Calculated properties

Task: estimate the transition-state theory on r²SCAN+rVV10 result for the reaction Si-O + NH3 → Si-NH2 + H-O of one molecule with one Si-O bond in amorphous HfSiO4 (at one 1.62 Å bond picked as typical, with the attacked Si bonded to 4 O, and the leaving O to 2 Si at an angle of 133° to the bond) (remark: not checked against measurements; a learned potential made the glass; other bonds change too; may be several orders of magnitude too high; the search is unsure in glasses with a metal; a higher saddle may lie on the way; the search may have missed a lower form; no tunnelling or back reaction).
Answer: log₁₀ of the pseudo-first-order rate constant per bond in s⁻¹, in equilibrium with gas at 1 bar and 25 °C -11.4

Task: estimate the HISS result for an ordinary Si-Si bond with one extra N, near the interface of Si₄O₅N₂ with Si(001) (Si side of interface 1, d = 1.0 Å) (remark: one site in one model; not checked against measurements).
Answer: nitrogen binding energy (positive when bound, relative to the free atom) for a charge-conserving reaction at q = 0 4.85 eV, binding energy referenced to a single N atom in vacuum (p-type limit with EF at the Si VBM, positive for exothermic binding) 4.85 eV, binding energy relative to an isolated N atom with the Fermi level at Si midgap (positive = bound) 5.11 eV and E_bind (isolated N atom reference, EF = E_CBM(Si), > 0 if bound) 5.81 eV

Q: What does r2SCAN give for the O-Sn pair (Oᵢ–Sn_In) in bixbyite In₂O₃ (space group Ia-3) (charge state +1, C1 symmetry)?
A: The O–O bond length at the defect is 1.482 Å and the total spin magnetic moment is 0 μB.

Q: What does PBEsol (partly with r²SCAN force constants) + T-matrix and Boltzmann transport give for the Co interstitial (Coᵢ) in wurtzite AlN (space group P6₃mc) (q = +1, S = 2/2, without phonon–carrier scattering, orientational average) (remark: the same calculation in r2SCAN missed its lab check on dopants that give free carriers; the defect's scattering is probably a little low; leaves out scattering by the defect's spin or reorientation)?
A: The defect concentration for a 10% reduction in lattice thermal conductivity at 300 K is 5e+18 cm⁻³ and the defect concentration for a 50% reduction in lattice thermal conductivity at 300 K is 7.4e+19 cm⁻³.

Q: What does rev-vdW-DF2 give for the decomposition of adsorbed SiH₃ to adsorbed SiH₂ and adsorbed H on silicon-terminated HfSi(210) (indexed with b < c < a)?
A: The d(Si–H) at the transition state for the bond being cleaved is 1.98 Å, the ν_imag of the transition state (magnitude, slab frozen) is 550 1/cm, the q_ads(TS), net Bader charge is -0.71 e and the ZPE correction to the forward barrier is -0.08 eV.

Q: What does ωB97M-V/SMD//B3LYP-D4 with no outer waters give for the aqueous conversion of [Au(C3H2O4)(OH)(H2O)] (square planar, singlet, ligand bound by 2 carboxyl O) to [Au(C3H3O4)(OH)2] (square planar, singlet, ligand bound by 2 carboxyl O, protonated at carboxyl O) (balanced by liquid water; ligand, in any protonation state: malonate) (remark: not checked against measurements)?
A: The ΔG° at 25 °C is 13.8 kJ mol⁻¹.

Task: estimate the r2SCAN result for an In atom (bonded to 5 O; 3.50 Å from the defect) at interstitial H (charge -1; as H on metal; nearest metals In at 1.9 Å, In at 2.0 Å, In at 2.7 Å, In at 2.9 Å and In at 3.5 Å) in amorphous InGaZnO_x (In/Ga/Zn molar ratio 4/1/1) (remark: such values missed their lab check, which had only other elements; a learned potential made the glass; usually not the lowest form at this charge).
Answer: ¹¹⁵In quadrupolar coupling constant C_Q -82 MHz and EFG asymmetry parameter η 0.32

Q: What does transition-state theory with Eckart tunneling on PW6B95-D3(BJ)//ωB97X-D3(BJ) give for the gas-phase protolysis MoHCp(CO)3 + HI → MoHI(CO)3 + CpH (remark: the same calculation in ωB97M-V missed its lab check on rates)?
A: The log10 rate constant (cm3 molecule-1 s-1, 100 °C, high-P limit) is -32.2, the log10 rate constant (cm3 molecule-1 s-1, 200 °C, high-P limit) is -28.3, the log10 rate constant (cm3 molecule-1 s-1, 300 °C, high-P limit) is -25.7 and the log10 rate constant (cm3 molecule-1 s-1, 400 °C, high-P limit) is -23.9.

Task: estimate the r²SCAN+rVV10 result for one Si atom on free-standing pristine monolayer 1H-WSe2 (where it lands).
Answer: maximum guest harmonic frequency in the rigid-sheet approximation 247 1/cm

Task: estimate the B2GP-PLYP-D3(BJ)//ωB97X-D3(BJ) result for the gas-phase dissociative ionization e⁻ + TaO(OH)(OtBu)2 → Ta(OH)(OtBu)2 + O⁺ + 2 e⁻ (remark: not checked against measurements).
Answer: 0 K thermochemical threshold energy 21.72 eV

Task: estimate the r2SCAN result for an O atom (bonded to 1 In and 3 Zn; 2.92 Å from the defect) at an O vacancy holding one H (charge +1; as H on metal; the missing O was bonded to 4 Zn; nearest metals Zn at 1.9 Å, Zn at 2.0 Å, Zn at 2.1 Å, Zn at 2.7 Å and Zn at 3.4 Å) in indium zinc oxide (amorphous, 1 In per 3 Zn) (remark: such values missed their lab check; a learned potential made the glass).
Answer: ¹⁷O quadrupole coupling constant (C_Q) -2.01 MHz and EFG asymmetry parameter η 0.82

Q: What does RPBE give for N on S's site next to a vacancy of S in 2H-WS2 (space group P63/mmc) (2H polytype, at the measured lattice, charge -1, C1 symmetry)?
A: The ⟨d(N–W)⟩ over 3 W neighbors of the defect N is 2.032 Å.

Task: estimate the r²SCAN+rVV10 result for an isolated Mg adatom on the bare MgO(100) surface (unreacted with the surface) (remark: this method missed its lab check).
Answer: −E_ads, relative to the free atom (positive for stable adsorption) 0.55 eV

Q: What does r²SCAN+rVV10 give for antipolar o-ZrO₂ (Pbca) with 3.12% of cation sites occupied by Ca and 6.25% by Nb (zero pressure, one Zr₂₉Nb₂CaO₆₄ SQS)?
A: The cell volume per cation is 33.59 Å³.

Task: estimate the r²SCAN+rVV10 result for a gain peak (mostly the O-H stretch of hydrogen-bonded OH bonded to three Ti; the higher in wavenumber of 2 such) in the infrared difference spectrum (after less before, reacting groups only, field normal to the surface, 20 cm-1 line width) of the step O-H* + MoO2Cl2 → O-MoO2Cl* + HCl on TiN(111) surface with a complete O layer in place of the next N layer and H on a third of the O atoms (simulation cell of 0.9 nm²) (remark: such values missed their lab check in r2SCAN+rVV10; an idealized termination; the product may have lower forms).
Answer: band position (harmonic approximation) 3486 1/cm

Task: estimate the HSE06-D3(BJ)//r²SCAN+rVV10 result for the etch step (*Ge)2(*GeH)Ge(SH) + H2O(g) → (*Ge)2(*GeH)Ge(OH) + H2S(g) (H2O replacing SH) on Ge(100)-(2×1), with one SH and one H on each dimer, and every SH on the same side of the row (at a site where one Ge atom starts bonded to S at 2.26, Ge at 2.45, Ge at 2.46, Ge at 2.50 Å, 1.28 nm² cell) (remark: r2SCAN+rVV10 missed its lab check on barriers).
Answer: activation energy Ea, referenced to the adsorbed state 1.25 eV, transition-state energy vs. reactants at infinite separation 0.84 eV and ETS − E_products(ads) 0.56 eV

Q: What does HSE06 on r²SCAN+rVV10 geometries give for polar Pca2₁ HfO₂ with anion-site N at 3.12% and charge-compensating O vacancies at 1.56% of the O sites ((001) film at -2% biaxial strain, Hf32O61N2 cell, lowest unconstrained path found for polarization reversal in 32 formula units) (remark: not checked against measurements; the path passes a structure below both polar states)?
A: The barrier height for polarization switching is 43.5 meV per formula unit.

Q: What does r2SCAN give for an In atom (bonded to 5 O at 2.08 to 2.40 Å) in amorphous In-Ga oxide (In:Ga = 2:1) (defect-free, quenched sample 6) (remark: such values missed their lab check, which had only other elements; a learned potential made the glass)?
A: The ¹¹⁵In quadrupolar coupling constant C_Q is -103 MHz and the EFG asymmetry parameter η is 0.73.

Q: What does HSE06 give for a Cr atom occupying an Al lattice site (CrAl) in zincblende AlAs (space group F-43m) (charge state -1, 4 unpaired electrons) (remark: from a small supercell, whose images affect the defect strongly; the force constants are rough)?
A: The force constant k of the Cr–As stretch (4 nearest As atoms) is 5.3 eV/Å².

Task: estimate the LDA on PBEsol geometries result for amorphous solid Ru₃₀W₄₅C₂₅ (quenched from the melt) (remark: a learned potential made the glass).
Answer: density of states at the Fermi level 0.60 states/(eV atom)

Q: What does r2SCAN give for the C-Au pair (Cᵢ–Au_Si) in Si-I (spin magnetic moments of 1 and 0 μB in charge states 0 and -1, respectively) (remark: the spin is unsure; the same atoms are lower as another defect; may be a broken-symmetry spin state; from an extrapolated curve; such barriers missed their lab check, and real ones can be far lower)?
A: The classical electron trapping barrier from configuration-coordinate potential energy curves, defect charge 0 before capture is 0.34 eV.

Q: What does LDA give for a bilayer of ZrSSe (S-Zr-Se from the bottom) on ZrSSe (Se-Zr-S from the bottom) in AcB CbA stacking (site letters run upward through the stack, cations lowercase and anions uppercase) (remark: not checked against measurements)?
A: The VBM relative to the vacuum level above is -5.912 eV and the conduction-band minimum (CBM) measured from the upper-surface vacuum level is -5.665 eV.

Q: What does rev-vdW-DF2 give for the band of the rock of CH3 bonded to Al (mixed with the Al-C stretch of CH3 bonded to Al; the higher in wavenumber of 2 such; one mode per cell) at the reacting site after the step AlMe3 → AlMe2* + Me* on pristine Ru(0001) (simulation cell of 1.0 nm²) (remark: not checked against measurements; the product may have lower forms)?
A: The infrared intensity per cell for polarization perpendicular to the surface is 13 km/mol.

Task: estimate the HSE06 on r²SCAN geometries result for an O atom (bonded to 3 In at 2.09 to 2.21 Å) (the higher in coupling of 2 such) in amorphous InGaZnO_x (In/Ga/Zn molar ratio 10/1/1) (undefected host, quenched structure no. 5) (remark: such values missed their lab check; a learned potential made the glass).
Answer: ¹⁷O quadrupole coupling constant (C_Q) 4.95 MHz

Task: estimate the r2SCAN result for an O atom (bonded to 3 Ga at 1.86 to 1.87 Å) in amorphous Ga-Zn oxide (Ga:Zn = 2:1) (defect-free, quenched sample 3) (remark: such values missed their lab check; a learned potential made the glass).
Answer: ¹⁷O quadrupole coupling constant (C_Q) 4.99 MHz and EFG asymmetry parameter η 0.56

Q: What does r²SCAN+rVV10 give for C₂H₄ on the clean rutile TiO₂(110) surface (molecularly adsorbed at 0.87 per nm²) (remark: depends on the slab's thickness)?
A: The ΔE_ads (negative means binding) is -0.62 eV.

Q: What does harmonic transition-state theory on rev-vdW-DF2 give for the reaction RuCl2(CO)3* + Al* → RuCl(CO)3* + AlCl* on Al-terminated RuAl(100) precovered with 14.9 Al per nm² (1.61 nm² cell) (remark: this method missed its lab check on clean surfaces' barriers; the surface itself rearranges; it may split as it lands; the layer is metastable; no saddle was found on the path; may be too fast, as any rise to the separated fragments isn't counted)?
A: The log10 of the forward rate constant in s⁻¹ at 200 °C, per site at unit coverages is 10.5, the log10 of the forward rate constant in s⁻¹ at 300 °C, per site at unit coverages is 11.0 and the log10 of the forward rate constant in s⁻¹ at 400 °C, per site at unit coverages is 11.4.

Q: What does DD-r²SCAN give for interstitial Si in 3C-SiC (space group F-43m) (net spin 1 μB at charge +3 and 2 μB at charge +2) (remark: the spin is unsure; depends on the cell's size; such values missed their lab check)?
A: The emission linewidth at 0 K for electron capture by the +3 charge state is 0.26 eV and the PL band width W(0 K) for hole capture by the +2 state is 0.28 eV.

Task: estimate the r²SCAN on HSE06 geometries result for the Ti-C pair (TiHf–CO) in ferroelectric orthorhombic HfO₂ (q = +1, S = 1/2, 3-fold coordinated O site with a mean Hf–O distance of 2.10 Å, approximate C1 symmetry) (remark: this charge is never the stable one; the electron may be partly the host's own).
Answer: sum of C atomic spin populations 0.62 electrons, sum of Hf atomic spin populations 0.03 electrons, sum of O atomic spin populations 0.22 electrons and sum of Ti atomic spin populations 0.13 electrons

Q: What does PW6B95-D3(BJ)//ωB97X-D3(BJ) give for the exchange reaction Mo(CH₂CHCH₂)₄(g) + Al(CH₃)₃(g) → Mo(CH₂CHCH₂)₃(CH₃)(g) + Al(CH₂CHCH₂)(CH₃)₂(g) (remark: not checked against measurements)?
A: The heat of reaction ΔH at 298 K is 80.4 kJ mol⁻¹.

Q: What does rev-vdW-DF2 give for the decomposition of CO* into C* and O* over Mo(321) with a pre-existing adlayer of 9.0 CO/nm² (A = 1.11 nm²) (remark: this method missed its lab check on clean surfaces' barriers; the surface itself rearranges; the layer rearranges into a lower form than its reference; the layer has a lower arrangement that the search missed; counts from the reactant's rearranged layer; the search may have missed a lower arrangement of the layer; no saddle was found on the path)?
A: The E_max(proposed path) − E(adsorbed reactant) is 0.00 eV.

Task: estimate the DD-r²SCAN + one-dimensional multiphonon theory with HSE06 coupling result for a Nb atom occupying a Zr lattice site (NbZr) in monoclinic ZrO₂ (spin magnetic moments of 0 and 1 μB in charge states +1 and 0, respectively) (remark: from an extrapolated curve; such values missed their lab check badly, and real capture can be far faster).
Answer: direct nonradiative multiphonon electron capture cross section at T = 300 K, initial charge state +1 2.4e-15 cm²